PBEsol+SOC predicts that the (100) facet of orthorhombic CoH₃Sc (Cmcm) (3.4-Å-thick slab) has an electron affinity of 2.67 eV.
r2SCAN gives the (001) facet of monoclinic AsRuSe (P2₁/c) (8.5-Å-thick slab) an average nearest-neighbour interatomic distance of 2.367 angstrom, a z_max − z_min of the slab's atomic positions of 6.590 angstrom and a smallest interatomic separation of 2.308 angstrom.
r2SCAN+SOC predicts that Ti substituting for Sc in Sc2Ir6B (Fm-3m) (1 in 8) has a density of states N(E) averaged over approximately EF ± 0.4 eV of 0.451 states/eV per atom.
WC predicts that ZrTaCo3Ni (R3m) (remark: doubtful: the smearing may have much effect on the result) has a largest local magnetic moment (spin contribution) of 0.002 μB.
HSE06 gives GaMgBi2 (P4/mmm) (remark: doubtful: it includes the strain energy of another functional's geometry) a ΔE_mix vs. Pm3̄m GaBi₃ and Pm3̄m GaMg₃ of -64.29 meV/atom.
PBEsol predicts that monoclinic As₄P₄Sc₃Y₅ (C2/m) has an arithmetic mean of the Voigt and Reuss shear moduli of 57.52 GPa, a Hill-averaged Young's modulus of 142.4 GPa, a ΔE_mix vs. R3̄m Y₅Sc₃As₈ and R3̄m Y₅Sc₃P₈ of 7.133 meV/atom, a polycrystalline Poisson's ratio ν (Hill average) of 0.238, a longitudinal acoustic velocity (polycrystalline average) of 5.867 km/s and a polycrystalline shear wave velocity of 3.441 km/s.
r2SCAN gives the (010) facet of monoclinic FeRhS₄ (P2₁/c) (8.2-Å-thick slab) (remark: doubtful: it includes the strain energy of another functional's geometry) a specific surface energy of 0.62 J/m².
r2SCAN gives O substituting for F (O(F)) (2-fold site) in tetragonal F₅LiTl₄ (I4/m) (site fraction 1/15) (remark: doubtful: it includes the strain energy of another functional's geometry) an energy of substitution of 3.85 eV.
HSE06 predicts that a neutral Pt-on-Sn antisite (Pt(Sn)) in hexagonal La₂Pt₃Sn (P6₃/mmc) (pure-element reservoirs, 36-atom supercell) (remark: doubtful: it includes the strain energy of another functional's geometry) has a formation energy E_f of 0.28 eV.
GFN1-xTB (tight binding) predicts that Ti8Nb2C7N (Cc) (far pair) has a pair interaction energy E_int (negative values indicate attraction) of 0.024 eV.
HSE06 predicts that Si substituting for As (Si(As)) (next to 1 As and 3 Pd) in rhombohedral As₈IrPd₃ (R3̄) (site fraction 1/16) has a density of states N(E) averaged over approximately EF ± 0.4 eV of 0.277 states/eV per atom.
r2SCAN+D3(BJ)-ATM predicts that Rb substituting for Ba (Rb(Ba)) (site 2 of 2) in orthorhombic BaO₃Ti (C222₁) (site fraction 1/6) has an energy of substitution of 4.86 eV.
MACE-MPA-0 (machine-learned potential) gives trigonal Ba₅Nb₂O₁₅Ta₂ (P3m1) an arithmetic mean of the Voigt and Reuss shear moduli of 54.00 GPa, a Hill-averaged Young's modulus of 139.7 GPa, a maximum phonon frequency at Γ (simulation cell) of 817.0 cm⁻¹, a ΔE_mix vs. P3̄m1 Ba₅Ta₄O₁₅ and P3̄m1 Ba₅Nb₄O₁₅ of -1.290 meV/atom, a polycrystalline Poisson's ratio ν (Hill average) of 0.293 and a longitudinal acoustic velocity (polycrystalline average) of 5.211 km/s.
MS-PBEl predicts that tetragonal BaLa₂Mg₃ (P4/mmm) has a density of states N(E) averaged over approximately EF ± 0.4 eV of 0.991 states/eV per atom.
PBEsol+U gives Co substituting for Mg (Co(Mg)) in ilmenite-type GeMgO₃ (R3̄) (site fraction 1/8) a total spin moment ms of the cell of 3 μB and a largest local magnetic moment (spin contribution) of 2.704 μB.
r2SCAN+rVV10 gives N substituting for S (N(S)) in rhombohedral GeSSc₂ (R3̄m) (site fraction 1/7) a density of states N(E) averaged over approximately EF ± 0.4 eV of 0.341 states/eV per atom.
DD-r2SCANH predicts that tetragonal Hf₂O₈TiZr (P4̄2m) has a calculated largest energy gap near the Fermi level of 5.728 eV and a calculated energy of the lowest unoccupied state relative to the highest occupied state of 5.728 eV.
r2SCAN+rVV10 gives a neutral vacancy on the Al sublattice (V(Al)) (next to 8 Al, 3 Mo and 1 Ta) in monoclinic Al₉MoNbTa (Cm) (pure-element reservoirs, 36-atom supercell) (remark: doubtful: it includes the strain energy of another functional's geometry) a formation energy E_f of 1.56 eV.
PBEsol gives Ga substituting for Mg (Ga(Mg)) (site 4 of 4) in monoclinic ordered MgSe₀.₅Te₀.₅ (Cm) (site fraction 1/16) (remark: doubtful: it relaxed to a cell whose proportions differ from the given one's by over 8%) a total spin moment ms of the cell of 0.889 μB and a largest local magnetic moment (spin contribution) of 0.211 μB.
r2SCAN+SOC predicts that the (100) facet of monoclinic SeTi₂ (C2/m) (13.7-Å-thick slab) (remark: doubtful: it includes the strain energy of another functional's geometry) has a specific surface energy of 1.01 J/m².
LDA predicts that Pb substituting for vanadium (Pb(V)) in scheelite-type O₄ScV (dopant: Pb, 25%) (remark: doubtful) has a total spin moment ms of the cell of 0.000 μB and a largest local magnetic moment (spin contribution) of 0.000 μB.
r2SCAN gives a neutral vacancy on the Ga sublattice (V(Ga)) (12-fold site) in tetragonal Ga₅RhSc (P4/mmm) (simulation box of 28 atoms) a mean radial shift ⟨Δr⟩ of the defect's first neighbours (negative if inward) of -0.033 angstrom and a maximum change in position of a host atom of 0.086 angstrom.
TM gives Co substituting for Ru in RuAgO4 (C2/c) (1 in 4) a density of states N(E) averaged over approximately EF ± 0.4 eV of 0.429 states/eV per atom.
AM05 predicts that the (0001) surface of V2Mo2Al3 (R-3m) (6.1 Å film) has a density of states N(E) averaged over approximately EF ± 0.2 eV of 0.946 states/eV per atom.
r2SCAN-L predicts that Pb substituting for Ba (Pb(Ba)) in cubic double perovskite Ba₂O₆ReZn (site fraction 1/8) has a total spin moment ms of the cell of 4 μB and a largest local magnetic moment (spin contribution) of 0.745 μB.
PBEsol predicts that orthorhombic NbNi₄ (Imma) has an average volume per atom of 11.7 A^3/atom.
r2SCAN gives the (001) facet of monoclinic Bi₂NaO₆Ru (P2₁/c) (16.0-Å-thick slab) (remark: not the ground state) a valence band maximum below the vacuum level of 4.50 eV.
TPSS predicts that a sheet of SnFBr (P21/m) (1 layer) (remark: doubtful: the cells may differ in a second way, such as a distortion that only some of them made, so their differences needn't come from the stated change) has a valence band maximum below the vacuum level of 5.87 eV.
PBEsol predicts that the (001) surface of Pb5S4Te (Immm) (10.6 Å film) has a specific surface energy of 0.51 J/m².
TM predicts that a neutral vacancy on the Au sublattice (V(Au)) in triclinic AuF₅Mg (P1̄) (pure-element reservoirs, 28-atom supercell) (remark: doubtful: it includes the strain energy of another functional's geometry) has a formation energy E_f of 5.78 eV.
LDA predicts that the (112̄0) facet of trigonal GaGeY (P3m1) (8.2-Å-thick slab) has a calculated band gap of 0.00 eV.
LDA gives the (101̄1) facet of rhombohedral CrV₄ (R3̄m) (3.4-Å-thick slab) a calculated band gap of 0.00 eV.